Calculated properties

## methylated a-SiO2 representing SiOCH, with surface densities of 2.8 nm⁻² for Si-CH3 and 1.4 nm⁻² for OH, reaction AcOH → OAc* + H* (by O-H scission, opening one of the surface's Si-O bonds; AcOH = acetic acid), 1.45 nm² supercell, gas pressure 10 Pa
transition-state theory on rev-vdW-DF2//r2SCAN+rVV10 results
remark: this method missed its lab check on sticking probabilities; a lower, reacted state exists; one patch of a glass that a learned potential made; the slab may have a lower form; with estimated vibrations
log10 of the rate constant of the reaction from the adsorbed state in s⁻¹ (250 °C): -3.4